First-principles data

When a neutral O vacancy (VO) in tetragonal HfZrN2O (I4mm) (25 atoms per supercell) is calculated with DD-r²SCANH (remark: doubtful), the calculated widest gap near the Fermi level is 1.967 eV.

When zinc silicate-I is calculated with PBEsol, the mean electron mass is 0.37 m_e.